DFT results

Cr2FeP3 (112) in P21/c
functional: DFT (r2SCAN)
work function Φ: 5.10 eV

Nb6NiAl (312) in Pm-3
functional: DFT (r2SCAN)
work function Φ: 3.78 eV

YNb2Al4 (112) in I4/mmm
functional: DFT (r2SCAN)
work function Φ: 3.89 eV

Y2Rh3AuHg2 (100) in Pmmm
functional: r2SCAN+rVV10
work function Φ: 4.21 eV

TiCuSi in Pnma, (013) surface
functional: DFT (r2SCAN)
work function Φ: 4.32 eV

BiInS2 (11-1) in P21/m
functional: r2SCAN+rVV10
work function Φ: 4.54 eV

L21 Fe2CrGa (110)
functional: DFT-PBEsol
work function Φ: 4.87 eV

LaCrCoSi2 (102) in P4/nmm
functional: DFT-PBEsol
work function Φ: 4.06 eV

NaNi4O8 in C2/m, (100) surface
functional: DFT (r2SCAN)
work function Φ: 6.01 eV

CrSi2 (110) in I4/mmm, spin-paired calculation
functional: DFT-PBEsol
work function Φ: 4.30 eV
experiment: CrSi2 (P6222): work function = 3.9 eV (approximate mid-value of reported values)

V2FeCo (110) in Fm-3m
functional: r2SCAN+rVV10
work function Φ: 4.55 eV

WRe3 (212) in P42/mmc
functional: DFT (r2SCAN)
work function Φ: 4.65 eV

SrAuP (10-12) in P63/mmc
functional: DFT (r2SCAN)
work function Φ: 3.07 eV

K2V2S5 (10-1) in C2/c
functional: r2SCAN+rVV10
work function Φ: 4.62 eV

Ca3Bi2O in Cmcm, (130) surface
functional: r2SCAN+rVV10
work function Φ: 3.83 eV

Heusler Co2VSi (331)
functional: DFT (r2SCAN)
work function Φ: 4.59 eV

WN2 (0001) in P63/mmc
functional: DFT (r2SCAN)
work function Φ: 6.74 eV

Ag6SnF12 (0001) in R-3
functional: DFT (r2SCAN)
work function Φ: 6.43 eV

ScNbGa (001) in P4/nmm
functional: DFT (r2SCAN)
work function Φ: 3.42 eV

Zr3Ta2Ga2Si (011) in Cmcm
functional: DFT (r2SCAN)
work function Φ: 3.94 eV

RuIr2O6 in P42/mnm, (110) surface
functional: DFT (r2SCAN)
work function Φ: 5.82 eV

NbTe5 in Cmcm, (010) surface
functional: r2SCAN+rVV10
work function Φ: 4.37 eV

Sc3MnC4 (112) in Immm
functional: DFT (r2SCAN)
work function Φ: 3.41 eV

La2CoN2 (211) in I4/mmm
functional: DFT (r2SCAN)
work function Φ: 2.17 eV

Mn2CoAl (210) in F-43m
functional: DFT (r2SCAN)
work function Φ: 4.19 eV

KNaW2O6 (101) in P4/mmm
functional: DFT (r2SCAN)
work function Φ: 3.08 eV

RbAu (10-10) in P63/mmc
functional: DFT (r2SCAN)
work function Φ: 1.57 eV

TlZr2O2 (101) in I4/mmm
functional: DFT (r2SCAN)
work function Φ: 3.67 eV

Ni2Pd13 (031) in P-1
functional: DFT (r2SCAN)
work function Φ: 5.06 eV

ScNiBe2 (11-26) in R-3m, spin-paired calculation
functional: DFT (r2SCAN)
work function Φ: 3.80 eV

HgInBiTe (110) in Cmmm
functional: r2SCAN+rVV10
work function Φ: 4.68 eV

Mn3Pd (210) in Pm-3n
functional: DFT (r2SCAN)
work function Φ: 4.06 eV